*CHCHCHCHCHCHO + *O → *CHCHCCHCHCHO + *OH on Rh(100)
functional: r2SCAN+rVV10//rev-vdW-DF2
remark: not checked against measurements
reaction energy relative to isolated adsorbed species, without coadsorbate interactions: -0.32 eV